Computed values

Q: What does HSE give for Gd(NO3)3·6H2O [No. 2]?
A: The calculated minimum direct band gap is 5.40 eV.

Task: estimate the HSE result for Cs2PbZr3O8 [R3m].
Answer: calculated minimum direct band gap 4.71 eV, calculated E_g (with SOC) 4.54 eV and calculated direct gap E_g,dir with spin-orbit coupling included 4.57 eV

Task: estimate the HSE result for ThLiNSe [No. 166].
Answer: calculated minimum direct band gap 2.91 eV, calculated E_g (with SOC) 2.65 eV and calculated direct gap E_g,dir with spin-orbit coupling included 2.85 eV

Q: What does r²SCAN give for Al2O3 [No. 11]?
A: The calculated minimum direct band gap is 4.69 eV.
Experimentally, Al2O3 (corundum, R-3c) has a band gap of 9.1 eV (300 K, normal-incidence specular reflectance).

Task: estimate the HSE result for TiTl2S3 [No. 11].
Answer: calculated minimum direct band gap 1.00 eV, calculated E_g (with SOC) 0.94 eV and calculated direct gap E_g,dir with spin-orbit coupling included 0.98 eV

Task: estimate the r2SCAN+U result for Ca2YFe4SbO12 [P-1].
Answer: calculated minimum direct band gap 2.43 eV and calculated E_g (with SOC) 2.36 eV

Q: What does HSE give for Sr5P3H [No. 193]?
A: The calculated minimum direct band gap is 1.56 eV and the calculated E_g (with SOC) is 1.46 eV.

Task: estimate the HSE result for CsAgLaBr5 [C2/c].
Answer: calculated minimum direct band gap 4.30 eV and calculated E_g (with SOC) 4.22 eV